First-principles data

Crystal  Symmetry  System  Theory  Remark  Result
the gas-phase dissociative ionization e⁻ + Fe(CO)3(NCMe) → Fe(CO)3 + MeCN⁺ + 2 e⁻  -  NCMe: acetonitrile  PBE0-D3(BJ)//ωB97X-D3(BJ)  not checked against measurements  thermochemical threshold at 0 K 13.02 eV
one titanium atom on an unsupported 1T-phase ZrS2 monolayer with one sulfur vacancy on the upper side  -  -  HSE06+rVV10 on r2SCAN+rVV10 geometries  the same calculation in r2SCAN+rVV10 missed its lab check; may not be converged  transition-state energy relative to the isolated atom, for passage through the sheet -2.62 eV; transition-state energy for passing through the sheet, relative to an adatom on the pristine sheet 1.62 eV
clean (001) surface of C54-TiSi2  -  reaction Hf(NMe2)4 → Hf(NMe2)3* + NMe2* (Hf(NMe2)4 = tetrakis(dimethylamido)hafnium) at a full inhibitor layer of pyridine (bound by pyridine → C5H4N* + H*; 3.8 per nm²), cell footprint 1.57 nm²  r2SCAN+rVV10  not checked against measurements; an unconfirmed saddle; the inhibitors move aside, over an unknown barrier; the slab has a lower form  TS energy relative to separated reactants 1.97 eV; activation energy from the adsorbed state 2.72 eV; increase in TS energy caused by the inhibitor, relative to the uninhibited surface, each at its best site 4.79 eV
polar orthorhombic ZrO2 whose cation sites are 6.25% Gd and 6.25% Sc, with 3.12% of the O sites vacant to compensate  -  at zero stress, one Zr28Gd2Sc2O62 SQS realization, spatially uniform switching, roles of polar and spacer layers exchanged  DFT-r2SCAN  not checked against measurements; a more distorted form of the stress-free polar phase is lower  polarization reversal barrier 19.7 meV per formula unit; total energy change on polarization reversal with the dopant configuration frozen 14.8 meV per formula unit; Ps = ΔP/2 along the c axis 39.8 μC/cm²
atomic phosphorus on W(110)  -  1.8 P atoms per nm², energetically preferred site  BEEF-vdW on rescaled rev-vdW-DF2 geometries  the same calculation in rev-vdW-DF2 missed its lab check on pure metals  adsorption energy of P relative to gas-phase PH3 − 3/2 H2 (negative = exothermic) -2.57 eV
decomposition of chemisorbed or physisorbed Al(C2H5)3Cl to surface-bound Al(C2H5)3 and Cl on Al/Ir-terminated IrAl(110)  -  -  harmonic transition-state theory on optB88-vdW//rev-vdW-DF2  the same calculation in rev-vdW-DF2 missed its lab check on barriers; a bond is so stretched that an adsorbate may be little more than its pieces  log10 of the rate constant of the forward reaction in s⁻¹ at 200 °C 9.5; log10 of the rate constant of the forward reaction in s⁻¹ at 300 °C 10.0; log10 of the rate constant of the forward reaction in s⁻¹ at 400 °C 10.4; log10 of the site-normalized backward rate constant in s⁻¹ at unit coverages, 300 °C 5.6
hydrolysis of the Ge-Ge bond in GeH2(GeH3)-GeH3 (a cluster model of germanium) in aqueous solution  -  direct pathway with no adduct intermediate, in pure water, 3 extra water molecules treated explicitly  ωB97M-V/SMD//B3LYP-D4  this method missed its lab check; the change with temperature is unreliable; rough, as its top isn't a saddle; ωB97M-V's barriers for Ge and SiGe are far above those from measured etch rates  activation free energy at 80 °C (largest rise from the reactants or any earlier minimum) 176.6 kJ mol⁻¹; log10 of the Eyring rate constant per bond (s⁻¹) in pure water at 80 °C -13.2; activation free energy at 160 °C (largest rise from the reactants or any earlier minimum) 187.9 kJ mol⁻¹; log10 of the Eyring rate constant per bond (s⁻¹) in pure water at 160 °C -9.7
cubic Sc2O3  Ia-3  F on O's site, charge -1  DFT-r2SCAN  -  Bader effective charge of an individual Sc atom at a distance of 5.5 Å from the defect center 1.95 e